formula & symmetry & case & method & remark & result \\
\hline
anosovite-type Ta₃N₅ & - & arsenic at the tantalum position, occupying 8f with 6 N neighbours averaging 2.09 Å, pure elements as chemical-potential references & r²SCAN with HSE06 band edges & a lower state may be missing; not checked against measurements & formation energy for EF in the middle of the band gap 5.96 eV; defect charge state q (EF at midgap) 0.00 e \\
Y₃Al₅O₁₂ garnet & - & indium at the yttrium position, chemical potentials referenced to the elemental phases & r²SCAN with HSE06 band edges & not checked against measurements & formation energy for EF in the middle of the band gap 5.79 eV; defect charge state q (EF at midgap) 0.00 e \\
zinc-blende InP & F-43m & Zr on In's site, with the pure elements as reservoirs & r²SCAN+rVV10 with HSE06 band edges & not checked against measurements & formation energy for EF in the middle of the band gap -0.67 eV; defect charge state q (EF at midgap) 1 e \\
beta-Si₃N₄ & - & boron at the nitrogen position, Wyckoff position 2c, 3-fold coordinated by Si, mean distance 1.73 Å, elemental reservoirs & rev-vdW-DF2 with HSE06 band edges & not checked against measurements & formation energy for EF in the middle of the band gap 4.41 eV; defect charge state q (EF at midgap) 0.00 e \\
CuAu-I GaAlAs₂ & - & ruthenium at the gallium position, ordered alloy, elemental reference states for all atomic chemical potentials & HSE06 hybrid DFT & a hybrid suits this metal reservoir poorly; not checked against measurements & formation energy for EF in the middle of the band gap 2.30 eV; defect charge state q (EF at midgap) 0.00 e; defect formation energy at the valence band maximum (q = +1) 1.53 eV; defect formation energy at the valence band maximum (q = 0) 2.30 eV; defect formation energy at the valence band maximum (q = -1) 3.54 eV; defect formation energy at the valence band maximum (q = -2) 5.23 eV \\
alpha-Ga2O3 & R-3c & Cu on Ga's site, with the pure elements as reservoirs & r²SCAN with HSE06 band edges & not checked against measurements & formation energy for EF in the middle of the band gap 3.96 eV; defect charge state q (EF at midgap) 0.00 e \\
sinoite (Si₂ON₂) & - & selenium at the oxygen position, chemical potentials referenced to the elemental phases & r²SCAN with HSE06 band edges & not converged with the cell's size; not checked against measurements & formation energy for EF in the middle of the band gap 5.02 eV; defect charge state q (EF at midgap) 0.00 e \\
rhombohedral Sb₂Te₃ & R3̄m & tantalum in an interstitial position, chemical potentials referenced to the elemental phases & HSE06 hybrid DFT & an unsure finite-size correction; a lower state may be missing; a hybrid suits this metal reservoir poorly; not checked against measurements & formation energy for EF in the middle of the band gap 1.72 eV; defect charge state q (EF at midgap) 3 e; defect formation energy at the valence band maximum (q = +3) 1.07 eV; defect formation energy at the valence band maximum (q = -1) 2.16 eV \\
corundum (Al₂O₃) & - & fluorine in an interstitial position, chemical potentials referenced to the elemental phases & HSE06 hybrid DFT & a lower state may be missing; not checked against measurements & formation energy for EF in the middle of the band gap 1.37 eV; defect charge state q (EF at midgap) -1 e; defect formation energy at the valence band maximum (q = +3) -1.49 eV; defect formation energy at the valence band maximum (q = +2) -0.77 eV; defect formation energy at the valence band maximum (q = +1) 0.12 eV; defect formation energy at the valence band maximum (q = -1) 5.42 eV \\
zinc-blende GaSb & F-43m & interstitial P, with the pure elements as reservoirs & rev-vdW-DF2 with HSE06 band edges & an unsure finite-size correction; a lower state may be missing; not checked against measurements & formation energy for EF in the middle of the band gap 2.40 eV; defect charge state q (EF at midgap) -1 e \\
Te-I & - & arsenic substitutional, chemical potentials referenced to the elemental phases & HSE06 hybrid DFT & an unsure finite-size correction; not checked against measurements & formation energy for EF in the middle of the band gap 0.33 eV; defect charge state q (EF at midgap) -1 e; defect formation energy at the valence band maximum (q = -1) 0.69 eV \\
rutile MgF₂ & P4₂/mnm & chlorine at the fluorine position, chemical potentials referenced to the elemental phases & r²SCAN with HSE06 band edges & not checked against measurements & formation energy for EF in the middle of the band gap 3.86 eV; defect charge state q (EF at midgap) 0.00 e \\
Pb₂ZrTiO₆ & R3m & nitrogen at the oxygen position, using pure-element chemical potentials, for the 9b site bonded to 1 Zr, 1 Ti and 1 Pb with bonds averaging 2.19 Å & r²SCAN with HSE06 band edges & not checked against measurements & formation energy for EF in the middle of the band gap 4.25 eV; defect charge state q (EF at midgap) -1 e \\
HfZrO₄ & P2₁ & lanthanum at the zirconium position, ordered alloy, elemental reference states for all atomic chemical potentials & r²SCAN with HSE06 band edges & not checked against measurements & formation energy for EF in the middle of the band gap 1.71 eV; defect charge state q (EF at midgap) -1 e \\
ScAl₇N₈ & Cm & titanium in an interstitial position, ordered alloy, elemental reference states for all atomic chemical potentials & rev-vdW-DF2 with HSE06 band edges & a lower state may be missing; not checked against measurements & formation energy for EF in the middle of the band gap 4.23 eV; defect charge state q (EF at midgap) 2 e \\
2H-WS₂ & - & erbium at the tungsten position, chemical potentials referenced to the elemental phases & HSE06 hybrid DFT & a hybrid suits this metal reservoir poorly; the guest's 4f shell is frozen; not checked against measurements & formation energy for EF in the middle of the band gap 0.21 eV; defect charge state q (EF at midgap) -1 e; defect formation energy at the valence band maximum (q = -1) 1.00 eV; defect formation energy at the valence band maximum (q = -2) 1.95 eV; defect formation energy at the valence band maximum (q = -3) 3.53 eV \\
1T-HfS₂ & P3̄m1 & tantalum in an interstitial position, chemical potentials referenced to the elemental phases & rev-vdW-DF2 with HSE06 band edges & a lower state may be missing; not checked against measurements & formation energy for EF in the middle of the band gap -0.61 eV; defect charge state q (EF at midgap) 3 e \\
cuprite (Cu₂O) & - & molybdenum at the copper position, chemical potentials referenced to the elemental phases & r²SCAN with HSE06 band edges & not checked against measurements & formation energy for EF in the middle of the band gap 1.78 eV; defect charge state q (EF at midgap) 1 e \\
AlAs & - & chromium in an interstitial position, chemical potentials referenced to the elemental phases & rev-vdW-DF2 with HSE06 band edges & a lower state may be missing; not checked against measurements & formation energy for EF in the middle of the band gap 2.10 eV; defect charge state q (EF at midgap) 1 e \\
cubic BAs & F4̄3m & sodium in an interstitial position, chemical potentials referenced to the elemental phases & HSE06 hybrid DFT & a lower state may be missing; not checked against measurements & formation energy for EF in the middle of the band gap 4.16 eV; defect charge state q (EF at midgap) 1 e; defect formation energy at the valence band maximum (q = +1) 3.25 eV \\
cubic Y2O3 & Ia-3 & interstitial Si, with the pure elements as reservoirs & HSE06 hybrid DFT & a lower state may be missing; not checked against measurements & formation energy for EF in the middle of the band gap 0.31 eV; defect charge state q (EF at midgap) 4 e; defect formation energy at the valence band maximum (q = +4) -10.99 eV; defect formation energy at the valence band maximum (q = +2) -3.86 eV; defect formation energy at the valence band maximum (q = 0) 4.56 eV; defect formation energy at the valence band maximum (q = -2) 14.31 eV \\
GaAl7N8 & Cm & Hf on Ga's site, an ordered alloy, with the pure elements as reservoirs & r²SCAN with HSE06 band edges & not checked against measurements & formation energy for EF in the middle of the band gap -1.47 eV; defect charge state q (EF at midgap) 1 e \\
ZrO₂ & P4₂/nmc & silver in an interstitial position, chemical potentials referenced to the elemental phases & r²SCAN with HSE06 band edges & a lower state may be missing; not checked against measurements & formation energy for EF in the middle of the band gap 4.80 eV; defect charge state q (EF at midgap) 1 e \\
ferroelectric LiTaO₃ & R3c & hafnium at the tantalum position, chemical potentials referenced to the elemental phases & HSE06 hybrid DFT & a hybrid suits this metal reservoir poorly; not checked against measurements & formation energy for EF in the middle of the band gap -0.34 eV; defect charge state q (EF at midgap) -1 e; defect formation energy at the valence band maximum (q = +3) -1.95 eV; defect formation energy at the valence band maximum (q = -1) 2.41 eV \\
rutile SnO₂ & - & niobium at the tin position, chemical potentials referenced to the elemental phases & rev-vdW-DF2 with HSE06 band edges & not checked against measurements & formation energy for EF in the middle of the band gap -4.44 eV; defect charge state q (EF at midgap) 1 e \\
BN & F4̄3m & silicon at the boron position, chemical potentials referenced to the elemental phases & rev-vdW-DF2 with HSE06 band edges & not checked against measurements & formation energy for EF in the middle of the band gap 3.16 eV; defect charge state q (EF at midgap) 1 e \\
rhombohedral YOF & R3̄m & carbon in an interstitial position, chemical potentials referenced to the elemental phases & rev-vdW-DF2 with HSE06 band edges & a lower state may be missing; not checked against measurements & formation energy for EF in the middle of the band gap 5.71 eV; defect charge state q (EF at midgap) 1 e \\
FeSi-type RuSi & - & hydrogen at the silicon position, chemical potentials referenced to the elemental phases & rev-vdW-DF2 with HSE06 band edges & an unsure finite-size correction; not checked against measurements & formation energy for EF in the middle of the band gap 2.55 eV; defect charge state q (EF at midgap) -2 e \\
zinc-blende ZnSe & F-43m & B on Se's site, with the pure elements as reservoirs & HSE06 hybrid DFT & not checked against measurements & formation energy for EF in the middle of the band gap 6.08 eV; defect charge state q (EF at midgap) -1 e; defect formation energy at the valence band maximum (q = +1) 5.46 eV; defect formation energy at the valence band maximum (q = 0) 6.17 eV; defect formation energy at the valence band maximum (q = -1) 7.29 eV; defect formation energy at the valence band maximum (q = -2) 9.20 eV \\
rhombohedral BaTiO₃ & - & germanium at the titanium position, chemical potentials referenced to the elemental phases & r²SCAN with HSE06 band edges & not checked against measurements & formation energy for EF in the middle of the band gap 5.36 eV; defect charge state q (EF at midgap) 0.00 e \\
AlSb & - & tin at the antimony position, chemical potentials referenced to the elemental phases & r²SCAN+rVV10 with HSE06 band edges & not checked against measurements & formation energy for EF in the middle of the band gap 0.99 eV; defect charge state q (EF at midgap) -1 e \\
cubic SrTiO₃ & Pm3̄m & aluminum at the strontium position, chemical potentials referenced to the elemental phases & HSE06 hybrid DFT & not checked against measurements & formation energy for EF in the middle of the band gap 1.15 eV; defect charge state q (EF at midgap) 1 e; defect formation energy at the valence band maximum (q = +1) -0.51 eV \\